According to r2SCAN, Nb7Ni [R-3m] (on the lattice of Nb7Pt) has a mean distance to the nearest neighbour of 2.772 Å and a mean distance from the Ni site to its 14 nearest neighbours of 3.016 Å.
At the r2SCAN level, HfZrSn2S8 [C2/m] (+2.4% (001) biaxial strain, out-of-plane dimension fixed) shows a mean distance to the nearest neighbour of 2.569 Å, a shortest distance from Sn to its first shell of neighbours of 2.576 Å and a longest distance from Sn to its first shell of neighbours of 2.640 Å.